TiPdSi2 in Pmc21
functional: PBEsol
lowest optical phonon at the zone centre (negative if imaginary): 92.08 cm⁻¹

Ga$_{2}$TeSe in P3m1, No. 156
functional: MACE-MPA-0+D3(BJ) (machine-learned potential)
lowest optical phonon at the zone centre (negative if imaginary): 23.40 cm⁻¹